Simulation summary

[HSE06 on r2SCAN+rVV10 geometries] unsupported 3-cation-layer ZrO2 (-111) slab cleaved from the monoclinic P21/c phase, H2O coverage of 4 per 44 Å² on each side (remark: not checked against measurements; some molecules are loosely bound and turn easily; sensitive to the arrangement of H): magnitude of the difference between its faces' vacuum levels = 0.06 eV, change in ionisation energy from the bare film (from the bulk band edge, mean of both faces) = -1.54 eV
[PBE0-D3(BJ)/SMD//B3LYP-D4] Si–N bond cleavage by OH⁻ at SiF2-NH in the SiF2NH(SiH2NH) ring (silicon nitride cluster model) in aqueous solution, plus 3 explicit H2O, etchant conc. 1 M, proceeding associatively on a path other than the lowest found (remark: this method missed its lab check; ωB97M-V's Si-N barriers are far below those from measured etch rates): Gibbs energy barrier at 25 °C (largest rise from the reactants or any minimum reached first) = 42.2 kJ/mol
[rev-vdW-DF2//r2SCAN+rVV10] SiMe4 adsorbed on chlorinated rutile TiO2(110), with 2.6 terminal Cl and 2.6 bridging Cl per nm², non-dissociative adsorption, θ = 0.87 nm⁻² (remark: not checked against measurements; depends on the slab's thickness; at best metastable, as a reacted form is lower in r2SCAN+rVV10): adsorption energy (negative if bound) = -0.53 eV
[DFT-r2SCAN] amorphous phase of In-Ga-Zn-O with 3:2:1 cation stoichiometry, Ga atom (bonded to 4 O; 3.98 Å from the defect) at an O vacancy holding one H (charge +1; as H on metal; the missing O was bonded to 1 In, 2 Ga and 1 Zn; nearest metals Ga at 1.9 Å, In at 2.4 Å, Zn at 2.5 Å, Ga at 2.6 Å and Ga at 3.5 Å) (remark: such values missed their lab check; a learned potential made the glass): quadrupole coupling C_Q of ⁷¹Ga = 13.2 MHz, field-gradient asymmetry η = 0.69
[transition-state theory on RPBE with r2SCAN+rVV10's prefactor] a single Pt adatom on Cu(100) under 1.5% of biaxial compression (remark: not checked against measurements): rate per path of hopping in the easiest direction (25 °C) = 0.0054 s⁻¹, rate per path of hopping in the easiest direction (100 °C) = 4.8 s⁻¹, rate per path of hopping in the easiest direction (250 °C) = 11000 s⁻¹, rate per path of hopping in the easiest direction (400 °C) = 800000 s⁻¹
[RPBE//rev-vdW-DF2] Ir(CH2CHCH2)(CO)3(ads) on O-precovered Ir(111) with an O areal density of 7.4 × 10^14 cm⁻², slab area 1.61 × 10⁻¹⁴ cm² per cell (remark: the same calculation in rev-vdW-DF2 missed its lab check on clean surfaces; a ligand is bound by another atom than usual; an adsorbed state may be short-lived): adsorption energy (negative if bound) = -0.19 eV
[DFT-HSE06] HfO2 (Pca21), Y on Hf's site, charge 0, spin 1/2, about C1 symmetry, nucleus: Hf with 7 O at 2.02 to 2.22 Å, 2.2 Å from the atom with the most spin (remark: a lower, rearranged state exists; the defect's images may have set the spin's place; the electron may be partly the host's own; the isotropic part lacks core polarization): principal ¹⁷⁷Hf hyperfine value (smallest in size) = -21.1 MHz, principal ¹⁷⁷Hf hyperfine value (middle in size) = -22.5 MHz, principal ¹⁷⁷Hf hyperfine value (largest in size) = -24.1 MHz
[DD-PBE0 on r2SCAN geometries] single interstitial Co atom in a-ZnSnO3, average of the lowest-energy sites of the cells (remark: not checked against measurements; a learned potential made the glass; charge or spin leaves the guest in some cells; an electronic state is unsure; this method may prefer other sites): transition level above valence band (+3/+2) = 1.54 eV
[HSE06-D3(BJ)//r2SCAN+rVV10] CH3-Si(111) (every atop Si site bearing one CH3), etch step (*Si)3Si(CH3) + HF(g) + H2O(g) → (*Si)2SiF(CH3) + *SiH + H2O(g) (HF breaking the Si-Si back bond, with H2O as the proton's relay), simulation box with 1.15 nm² in-plane area (remark: not checked against measurements; a better way to the gas may need less): desorption energy of the gaseous product = 0.21 eV
[HSE06-D3(BJ)//r2SCAN+rVV10] trimethylsilylated amorphous SiO2 (2.1 OSi(CH3)3 nm⁻², 2.1 OH nm⁻²), etch step (*O)3Si(OSi(CH3)3) + HCl(g) → (*O)3SiCl + Si(CH3)3(OH)(g) (HCl replacing OSi(CH3)3), surface Si with pre-reaction bonds to O of 1.59, 1.61, 1.65 and 1.65 Å, of which the 1.59 Å one breaks, lateral cell area 1.45 nm² (remark: one patch of a glass that a learned potential made; one site of one small amorphous model): calculated gap of the thin slab with its surface states (before the step) = 6.50 eV, highest occupied level of the slab (before the step, relative to vacuum) = -7.68 eV, lowest unoccupied level of the slab (before the step, relative to vacuum) = -1.18 eV, calculated gap of the thin slab with its surface states (after the step, with any gaseous product gone) = 6.55 eV, highest occupied level of the slab (after the step, with any gaseous product gone, relative to vacuum) = -7.86 eV, lowest unoccupied level of the slab (after the step, with any gaseous product gone, relative to vacuum) = -1.31 eV
[RPBE on r2SCAN geometries] hexagonal Ta2AlC (P63/mmc), interstitial Mn atom (remark: not checked against measurements): solution energy (against bulk Mn) = 1.92 eV
[RPBE at r2SCAN's lattice] 4H-SiC (P63mc), C on Si's site next to F on C's site, 4H polytype, charge +2, Cs symmetry, local vibrational mode: the highest of 3, mostly of atoms other than the defect's C and F, in a phonon gap (remark: its lab check passed, but had no case like this): harmonic wavenumber = 707 cm-1
[DFT-r2SCAN] amorphous In-Zn oxide (In:Zn = 1:3), Zn atom (bonded to 4 O; 3.96 Å from the defect) at interstitial H (charge +1; as a hydroxyl; nearest metals Zn at 2.4 Å, Zn at 2.5 Å, Zn at 2.7 Å, In at 2.8 Å and Zn at 3.0 Å) (remark: not checked against measurements; a learned potential made the glass; without the cell's charged background, about 0.2 eV higher per unit of positive charge; with the core hole its sign may differ): initial-state Zn 1s binding-energy shift (relative to its element's mean in the defect-free film) = -0.04 eV, initial-state Zn 1s binding-energy shift (relative to the same atom without the defect) = 0.02 eV
[DFT-r2SCAN] amorphous Ga-Zn oxide (Ga:Zn = 2:1), O atom (neighbours Ga at 1.84 Å (which has 4 O), Ga at 1.84 Å (4 O), Ga at 1.87 Å (4 O); 3.92 Å from the defect) at an O vacancy holding one H (charge +1; as H on metal; the missing O was bonded to 2 Ga and 1 Zn; nearest metals Ga at 1.8 Å, Zn at 2.1 Å, Ga at 2.7 Å, Ga at 3.6 Å and Ga at 3.6 Å) (remark: such values missed their lab check; a learned potential made the glass): quadrupole coupling C_Q of ¹⁷O = 5.74 MHz, field-gradient asymmetry η = 0.24
[r2SCAN+rVV10 with PBEsol's Born charges and ε∞] perovskite SrTiO3 with 1 Nd for Sr and 1 Al for Ti in 8 formula units, one quasi-random cell, stress-free, space group P1, pseudocubic axes a ≤ b ≤ c, single domain at 0 K and fixed strain (remark: this method missed its lab check; the cell is polar, so this may be a frozen ferroelectric's response; omits the quantum motion that keeps real SrTiO3 non-polar): lowest principal static permittivity = 137, middle principal static permittivity = 206, highest principal static permittivity = 225
[rev-vdW-DF2] (111) face of bare rhodium, ordered monolayer of the carboxylic acid C12H24O2 (R-COOH → RCOO* + ½ H2, R = undecyl), Γ = 5.36 molecules nm⁻², 1/cell (remark: this kind of calculation missed its lab check): monolayer thickness (from the uncoated surface's top atom to the molecules', not counting H) = 16.7 Å
[r2SCAN+rVV10] a free-standing (100) film of 8 cation layers cut from tetragonal (P42/nmc) Hf0.5Zr0.5O2, indexed on a 3.6 × 3.6 × 5.2 Å cell, Hf and Zr in alternate planes, with 1 HCl taken up on each face per 37 Å² cell (remark: not checked against measurements): effective coordination number in cation layer 1 (counted from the surface, mean of both faces) = 5.9, effective coordination number in cation layer 2 (counted from the surface, mean of both faces) = 7.0, effective coordination number in cation layer 3 (counted from the surface, mean of both faces) = 6.5, effective coordination number in cation layer 4 (counted from the surface, mean of both faces) = 6.7
[HSE06 on r2SCAN geometries] amorphous In-Ga-Zn oxide (In:Ga:Zn = 5:1:3), Zn atom (bonded to 4 O and 1 H; to 5 O without the defect; 1.72 Å from the defect) at an O vacancy holding two H (charge 0; as two H on metals; the missing O was bonded to 2 In, 1 Ga and 1 Zn; nearest metals Zn at 2.1 Å, Ga at 2.1 Å, In at 2.2 Å, In at 2.3 Å and In at 3.4 Å) (remark: such values missed their lab check; a learned potential made the glass): quadrupole coupling C_Q of ⁶⁷Zn = 15.2 MHz
[rev-vdW-DF2] Co(CH3C(O)CC(CH3)O) adsorbed on Co/Si-terminated CoSi2(110): net Bader charge on the adsorbate = -1.61 e, work function change on adsorption (one adsorbate per 1.21 nm²) = -0.83 eV, highest harmonic wavenumber of the adsorbate = 3062 cm-1
[rev-vdW-DF2] Al(iPr-amd)Cl adsorbed on Al/Cu-terminated θ-CuAl2(101), iPr-amd: N,N'-diisopropylacetamidinate: shortest bond from adsorbate Al to surface Cu = 2.34 Å, shortest bond from adsorbate Al to surface Al = 2.93 Å, shortest bond from adsorbate N to surface Al = 2.10 Å, Al-C bond length within the adsorbate = 2.44 Å, longest C-C bond length within the adsorbate = 1.53 Å, longest Al-N bond length within the adsorbate = 2.06 Å
[transition-state theory on PBEsol with r2SCAN+rVV10's prefactor] Al/Al(111), single adatom at an A-type step with alternating Al and In edge atoms (remark: the same calculation in r2SCAN+rVV10 missed its lab check on barriers; the adatom is metastable, as it's lower once it enters or rearranges the surface; the added element's arrangement is assumed; the prefactor is assumed, and may be tenfold off; only a scale, as the barrier is under 3 kT): rate per path of descending the step by exchange (25 °C) = 1.8e+11 s⁻¹, rate per path of descending the step by exchange (100 °C) = 3.2e+11 s⁻¹, rate per path of descending the step by exchange (250 °C) = 6.4e+11 s⁻¹, rate per path of descending the step by exchange (400 °C) = 9.4e+11 s⁻¹
[PBEsol ΔSCF on r2SCAN+rVV10 geometries] AlN(0001) with 3/4 ML of F (1 ML = one per top-layer Al atom), O atom (bonded to H and C, and to Al of the surface; donating an H bond to F) of intact adsorbed MeOH, areal coverage of 1.00 per square nanometer (remark: its lab check passed, but had no case like this; the slab has an unscreened polarization field; the slab's own field lowers the top's lines by roughly 0.55 eV against the substrate's; a bond of the surface opens): core-level O 1s binding energy (from the vacuum level of the adsorbate-free surface, calibrated to one measured line) = 540.09 eV
[r2SCAN+rVV10] bare rutile SnO2(110) after adsorption of 6.2 H per nm², reaction 1/2 H2(g) → H(surface), periodic surface cell, 1.29 nm² in area (remark: not checked against measurements; a rebuilt layer, which a real surface needn't reach; electrons probably enter the slab's conduction band, so it's sensitive to the cell and method; sensitive to the slab's thickness): mean reaction energy (from zero up to this coverage) = -0.67 eV, mean reaction energy (from 4.7 per nm² up to this coverage) = -0.26 eV
[ωB97M-V//ωB97X-D3(BJ)] the gas-phase protolysis Si(CH3)4 + CH3CH2OH → Si(CH3)3(OCH2CH3) + CH4: reaction enthalpy at 298 K = -109.7 kJ/mol, Gibbs energy of reaction at 100 °C and 1 bar = -106.1 kJ/mol, Gibbs energy of reaction at 200 °C and 1 bar = -104.1 kJ/mol, Gibbs energy of reaction at 300 °C and 1 bar = -102.0 kJ/mol, Gibbs energy of reaction at 400 °C and 1 bar = -99.6 kJ/mol